DFT results

SrSn<sub>4</sub>P<sub>6</sub>O<sub>24</sub> in R-3, No. 148; DFT (r2SCAN); B/G ratio 1.36; longitudinal wave velocity 5.86 km/s; speed of sound (transverse waves) 3.57 km/s; average speed of sound 3.95 km/s; Θ<sub>D</sub> 495 K; minimum lattice contribution to the thermal conductivity 1.3 W/m-K
Ti3PtBe8 in R3m; DFT (r2SCAN); 3d-projected electron count per Ti site in the occupied bands 2.8; E<sub>F</sub>-referenced center of mass of the occupied Ti 3d partial DOS -1.77 eV; 5d-projected electron count per Pt site in the occupied bands 8.7; E<sub>F</sub>-referenced center of mass of the occupied Pt 5d partial DOS -4.81 eV
MnPdCl6 in P-31m; r²SCAN+U+rVV10; conduction-band density-of-states effective mass 8.3 m_0; effective density of states in the conduction band at 300 K 6e+20 cm⁻³; gap to the next-higher conduction band in the same spin channel 0.00 eV; hole effective mass 35 m_0; m<sub>dh</sub>* 27 m_0; 300 K effective density of valence-band states N<sub>V</sub> 3.5e+21 cm⁻³
Cu2FeO4 in I41/amd; r²SCAN+U; V/N 11.0 Å^3/atom